DFT results

DFT (PBEsol) run on ZnY₂BaSe₅ in I4/mcm, lattice parameters set to BaLa₂ZnSe₅ values (remark: without LO-TO splitting) finished: highest zone-center phonon = 252 cm⁻¹
r2SCAN meta-GGA run on Zn₅CdSe₃Te₃ in P3m1 finished: electron effective mass = 0.12 electron masses
HSE06 hybrid DFT run on GaSb3Se3Te3 in Pm (remark: doubtful: so small a gap may close between the k-points) finished: computed band gap = 0.07 eV
AM05 run on TaZrHfN₃ in C2/c finished: formation energy = -1.79 eV per atom
HSE06 hybrid DFT run on SnSi₃O₈ in P1 (remark: doubtful: it includes the strain energy of another functional's geometry) finished: energy of mixing from SnO2 and SiO2 in the I-4 structure = 12.61 meV/atom
r2SCAN meta-GGA run on CoV₂C in R3m, lattice parameters set to V₂IrC values (remark: doubtful) finished: density of states within about 0.2 eV of the Fermi level = 0.777 states/eV per atom, mean Fermi velocity = 1.533 10⁵ m/s, spin polarisation near the Fermi level = 4.54 %, largest spin moment on one atom = 1.724 μB
DFT (PBEsol) run on chalcopyrite ZnSnN2 in I-42d, +2% uniaxial strain along [001] finished: volume = 13.5 Å³ per atom
r2SCAN meta-GGA run on Pb₃Se₂Te in P3̄m1 (remark: without LO-TO splitting) finished: highest zone-center phonon = 143 cm⁻¹
DFT (PBEsol) run on CuRuTi₂ in Fm3̄m finished: lowest optical phonon at the zone centre (negative if imaginary) = 142.7 cm⁻¹, electron-phonon coupling constant λ = 0.388, electrons' mean free path at 300 K = 3.800 nm
TASK run on InCuSiS₄ in I4̄, -0.5% (001) biaxial strain finished: computed band gap = 2.41 eV
DFT-LDA run on SnS in P3m1, +0.75% biaxial strain in the (0001) plane (remark: doubtful: it relaxed to a cell whose proportions differ from the given one's by over 8%) finished: energy relative to the unstrained cell = 0.651 meV/atom, mean in-plane stress, positive in tension = 0.548 GPa
DFT (PBEsol) run on CdAu₂SiSe₂Te₂ in C2 (remark: doubtful) finished: static dielectric constant = 19.1